Calculated properties

* Rb2(NH3)2C2 (space group C2/m): r2SCAN shifted to the HSE06 gap zero-frequency electronic refractive index 1.66, high-frequency dielectric constant ε∞ 2.76, index of refraction n for 589 nm light 1.69, optical birefringence (λ → ∞) 0.082, birefringence at 589 nm 0.094, Abbe number Vd 37
* CrRb₂CsF₆ (space group P1̄): DFT-HSE06 computed direct gap Eg^dir 5.98 eV
* Th3CmO8 (space group R-3m): DFT-r2SCAN bare plasma frequency ωpl 1.06 eV, square root of the mean-square Fermi velocity 2.07 ×10⁵ m/s, ρλ 95.9 ×10⁻¹⁶ Ω m², minimum unscreened plasma frequency 0.02 eV, maximum Drude plasma frequency 1.29 eV, figure of merit ρλ along the optimal transport axis 64.0 ×10⁻¹⁶ Ω m²
* V₄AgS₈ (space group Pm): DFT-HSE06 computed band gap 0.00 eV
* CuCeOTe (space group P2₁/m): r2SCAN shifted to the HSE06 gap refractive index at 589 nm at 25° to the c axis 2.82, refractive index along the b axis at 589 nm 2.86, index of refraction at 23° to the a-axis for a wavelength of 589 nm 2.95
* InBa₃Se₄Cl (space group I4/mcm): r2SCAN+rVV10 elastic constant C11 59.6 GPa, elastic constant C12 22.7 GPa, elastic constant C13 28.7 GPa, elastic constant C33 72.0 GPa, elastic constant C44 27.0 GPa, elastic constant C66 22.6 GPa
* ZnNi₆V (space group P4/mmm): DFT-r2SCAN magnitude of the Zn quadrupole coupling constant 2.19 MHz, highest-frequency Zn NQR line 0.656 MHz
* Ga₂SrAs₂ (space group P6₃/mmc): DFT-r2SCAN avg. Bader charge (Sr) 1.40 e, avg. Bader charge (Ga) 0.52 e, avg. Bader charge (As) -1.22 e